First-principles data

Ti on the Si site near the interface of SiO₂ on Si₃N₄, 1.1 Å into the amorphous SiO2 from interface 2, at a site bonded to 1 N + 3 O by HISS (remark: one site in one model; the same calculation in HSE06 missed its lab check) => transition level above valence band of amorphous Si3N4 (0/-1) 2.92 eV